Computed values

r2SCAN+rVV10 run on initially bare wurtzite ZnO(10-10), after adsorbing 8.9 HBr per nm², 1.34 nm² cell (remark: a rebuilt layer, which a real surface needn't reach; from a provisional projection) finished: average ICOHP(Br–Zn) (added Br bound to 1 Zn, one or more of which sit over 0.6 Å above it) = -1.94 eV, mean bromine–zinc bond order from ICOBI for added bromine that is 1-fold coordinated by zinc and sits over 0.6 Å below at least one of those atoms = 0.34